Computed values

Formula; Symmetry; System; Functional; Remark; Result
amorphous oxide with a metal composition of In:Ga:Zn = 3:2:1; -; "In atom (bonded to 5 O; 3.85 Å from the defect) at interstitial H (charge -1; as H on metal; nearest metals Zn at 1.8 Å, In at 1.8 Å, In at 2.7 Å, Zn at 3.3 Å and Zn at 3.3 Å)"; HSE06 on r2SCAN geometries; "such values missed their lab check, which had only other elements; a learned potential made the glass; usually not the lowest form at this charge"; quadrupole coupling C_Q of ¹¹⁵In 250 MHz
gaseous ZrCpH3; -; name: (cyclopentadienyl)trihydridozirconium; binary-encounter-Bethe (BEB) theory on G0W0 levels//ωB97X-D3(BJ); not checked against measurements; "total electron-impact ionization cross section at 70 eV 18.2 Å²; total electron-impact ionization cross section at 100 eV 17.4 Å²; total electron-impact ionization cross section at 200 eV 13.5 Å²; total electron-impact ionization cross section at 500 eV 7.79 Å²; total electron-impact ionization cross section at 1000 eV 4.70 Å²"
α-quartz SiO2; -; defect pair of Mg replacing Si and Mg replacing Si, charge -1, spin 1/2, about C1 symmetry, nucleus: O with 1 Si at 1.56 Å and 1 Mg at 1.88 Å, 2.49 Å from the atom with the most spin; HSE06; -; "principal ¹⁷O hyperfine value (smallest in size) -7.87 MHz; principal ¹⁷O hyperfine value (middle in size) -8.36 MHz; principal ¹⁷O hyperfine value (largest in size) -26.2 MHz; core-polarization part of the isotropic ¹⁷O hyperfine coupling 4.61 MHz"
hydroxylated hexagonal La2O3(0001), with 10.0 OH per nm²; -; C atom (bonded to H and 2 C, and to La of the surface) of intact adsorbed acetylacetone (enol), coverage 0.83 per nm²; r2SCAN ΔSCF on r2SCAN+rVV10 geometries; "not checked against measurements; one of several forms of this termination; the surface is metastable, as it has a lower form; at best metastable, as a reacted form is lower; a bond of the surface opens; a little less sure, as it converged slowly"; "core-level C 1s binding-energy shift (relative to C bonded to H and 2 C in gaseous Hacac) -2.80 eV; final-state (screening) part of the C 1s shift (relative to C bonded to H and 2 C in gaseous Hacac) -1.45 eV"
amorphous GaZnO_x (Ga/Zn = 5/1); -; "11 O atoms (those within 4 Å of the defect) at interstitial H (charge -1; as H on metal; nearest metals Zn at 1.6 Å, Ga at 1.7 Å, Ga at 3.0 Å, Ga at 3.1 Å and Ga at 3.6 Å)"; r²SCAN; "not checked against measurements; a learned potential made the glass; usually not the lowest form at this charge; without the cell's charged background, about 0.2 eV higher per unit of positive charge"; mean initial-state O 1s binding-energy shift (relative to the same atoms without the defect) -0.19 eV
otherwise hydrogen-covered germanium (110) face; -; band of the scissor of PH2 bonded to Ge (one mode per cell) at the reacting site after the step PH3(g) → PH2* + H* (at two bonded surface atoms (bare Ge and bare Ge)), A_cell = 1.4 nm²; r2SCAN+rVV10; "not checked against measurements; the product may have lower forms"; infrared intensity (per cell, field normal to the surface) 0.1 km/mol
rutile TiO2; P4_2/mnm, #136; defect pair of Mg replacing Ti and H in an interstitial position, charge 0, spin 1/2, about C1 symmetry, nucleus: Mg with 6 O at 2.02 to 2.09 Å, part of the defect, 2.09 Å from the atom with the most spin; HSE06; "this charge is never the stable one; the isotropic part lacks core polarization"; "isotropic ²⁵Mg hyperfine coupling a 2.08 MHz; axial ²⁵Mg hyperfine coupling b (A∥ = a + 2b) -0.27 MHz"
gas-phase reaction Ti(nPr)(OMe)3 → Ti(OMe)3 + nPr; -; -; a collision-limit estimate on CCSD(T)//PBE0-D3(BJ); not checked against measurements; "log10 of an upper bound on the high-pressure rate constant in s⁻¹ (200 °C) -5.3; log10 of an upper bound on the high-pressure rate constant in s⁻¹ (300 °C) -0.8; log10 of an upper bound on the high-pressure rate constant in s⁻¹ (400 °C) 2.4"
amorphous In2O3; -; "In atom (with a share of the trapped electrons; neighbours O at 2.09, 2.27, 2.30 and 2.61 Å; nearest metal In at 2.80 Å; 1.85 Å from the defect) at an O vacancy (charge 0; the missing O was bonded to 3 In; nearest metals In at 1.9 Å, In at 2.0 Å, In at 2.3 Å, In at 2.5 Å and In at 3.4 Å)"; r2SCAN ΔSCF; "not checked against measurements; a learned potential made the glass; it may ionize in a larger cell; includes a lasting rearrangement of the glass"; core-level In 3d binding-energy shift (relative to its element's mean in the defect-free film) -0.06 eV
interstitial H in amorphous In-W oxide (In:W = 5:1); -; 165-atom sample no. 4; DD-PBE0 + transition-state theory with r2SCAN prefactors; "a learned potential made the glass; the activation energy is too high, to judge by measurements on In-Ga-Zn oxides"; "activation energy of the defect's diffusivity (charge +1, 100 to 400 °C) 1.31 eV; log10 of the diffusivity's Arrhenius prefactor in cm²/s (charge +1, 100 to 400 °C) -1.6"
β-Si3N4; P63/m; Mg on Si's site next to Ti on Si's site, charge -1, spin 1/2, about C1 symmetry, nucleus: Si with 4 N at 1.72 to 1.74 Å, 1.74 Å from the atom with the most spin, the higher in isotropic coupling's size of 2 such; DD-PBE0 on HSE06 geometries; the isotropic part lacks core polarization; "isotropic ²⁹Si hyperfine coupling a 28.9 MHz; axial ²⁹Si hyperfine coupling b (A∥ = a + 2b) 0.25 MHz"
zinc-blende BP; F-43m, #216; Sc replacing B; DD-RSH-CAM; -; "distance from the Sc atom to its nearest neighbour, P (charge +2) 2.32 Å; displacement of the Sc atom from the lattice site (charge +2) 0.82 Å; distance from the Sc atom to its nearest neighbour, P (charge +1) 2.33 Å; displacement of the Sc atom from the lattice site (charge +1) 0.74 Å; distance from the Sc atom to its nearest neighbour, P (charge 0) 2.27 Å; displacement of the Sc atom from the lattice site (charge 0) 0.94 Å"
the reaction cyclo[C(CH3)CH2CH2CH2CH2]* → cyclo[C(CH3)CH2CH2CH2CH]* + H* on Sc/Si-terminated ScSi(010) (axes c < a < b); -; -; rev-vdW-DF2; not checked against measurements; reaction energy (each species adsorbed separately) 0.23 eV
reaction Rh(EtCp)(cod)* + O* → Rh(cyclo[CCH2CH2CHCHCH2CH2CH])(EtCp)* + OH* on Rh(211) precovered with 7.9 O per nm²; -; 1.78 nm² cell, cod: 1,5-cyclooctadiene; optB88-vdW//rev-vdW-DF2; "the same calculation in rev-vdW-DF2 missed its lab check on clean surfaces' barriers; the barrier may be too high, as the path starts above the reactants' lowest state; the surface itself rearranges; it binds differently on the clean surface; the clean surface's cell may differ in width"; energy of the transition state less that on the clean surface, both relative to the gas 3.02 eV
AuAl2; Fm-3m; antisite disorder, long-range order parameter 0.00, where 1 is ordered and 0 random; GGA-PBEsol; "the lattice partly rebuilt itself on relaxing; a cell changed shape, which a film might not allow; not fully relaxed"; "density 7.69 g/cm³; volume change from the perfect crystal with as many sites (uncertain by 0.5 points or more) 0.4 %"
CuAu-ordered GaAlAs2; P-4m2; Ir on Ga's site, an ordered alloy; DD-RSH-CAM; -; "distance from the Ir atom to its nearest neighbour, As (charge -1) 2.42 Å; displacement of the Ir atom from the lattice site (charge -1) 0.01 Å; distance from the Ir atom to its nearest neighbour, As (charge -2) 2.40 Å; displacement of the Ir atom from the lattice site (charge -2) 0.16 Å"